BaSrCdAs2(1 1 0) surface (#36), 8.7 Å thick film; DFT (PBEsol); surface formation energy: 0.86 J m-2
O3-sodium titanium disulfide(11-20) surface (#166), 3.5 Å thick film; DFT (PBEsol); surface formation energy: 0.55 J m-2
Y2PTe(11-20) surface (#194), 8.1 Å thick film; PET-OMat-S (machine-learned potential); surface formation energy: 1.08 J m-2
SrBiBS4 (C2/m), (001) surface, 14.6 Å film; HSE06 hybrid DFT (remark: doubtful: it includes the strain energy of another functional's geometry); surface formation energy: 0.05 J m-2